1. barium bismuth iron selenide (Ba2BiFeSe5) (space group No. 62): r²SCAN+rVV10 ΔH_f -1.35 eV per atom
2. Ac2(CN2)NI (space group Cmmm): r2SCAN meta-GGA ΔH_f -1.34 eV per atom
3. titanium manganese rhodium silicide (TiMnRhSi) (space group No. 216): r2SCAN meta-GGA ΔH_f -0.72 eV per atom
4. intermetallic YNiPd2Ga4 (space group No. 166): r2SCAN meta-GGA ΔH_f -0.61 eV per atom
5. Ca6Zn2Sn (space group Immm): r2SCAN meta-GGA ΔH_f -0.34 eV per atom
6. BaEuAg2Se2F2 (space group No. 99): r2SCAN meta-GGA ΔH_f -2.23 eV per atom
7. Ba4BiTe2Br (space group No. 139): r²SCAN+rVV10 ΔH_f -1.91 eV per atom
8. palladium ruthenium telluride (PdRuTe4) (space group No. 14): r2SCAN meta-GGA ΔH_f -0.31 eV per atom
9. intermetallic Y5AlSn2 (space group No. 140): r2SCAN meta-GGA ΔH_f -0.61 eV per atom
10. Rh8SbTe2 (space group No. 71): r2SCAN meta-GGA ΔH_f -0.15 eV per atom
11. thorium neptunium sulfide (ThNpS2) (space group No. 166): r2SCAN meta-GGA ΔH_f -2.06 eV per atom
12. intermetallic Ti3Cu4Sn2 (space group No. 189): r2SCAN meta-GGA ΔH_f -0.13 eV per atom